Computed values

PBE+D3(BJ) gives HgMgSeTe (Pmm2) a computed E_gap of 0.32 eV.
PBEsol predicts that Nb6AlGa (No. 115) (2 + 2 superlattice) has a crystallographic density Dx of 8.061 g/cm^3, a mean nearest-neighbour distance of 2.624 angstrom, an a of 5.133 angstrom, a unit cell dimension c of 10.23 angstrom, an average nearest-neighbor distance around Ga (CN = 12) of 2.867 angstrom and an average nearest-neighbor distance around Al (CN = 12) of 2.865 angstrom.
LDA gives Cd4SSe2Te (Pmmm) a K0 of 74 GPa.
LDA gives AlGaPSb (No. 6) (2 + 2 superlattice) an average volume per atom of 23.8 Å^3/atom.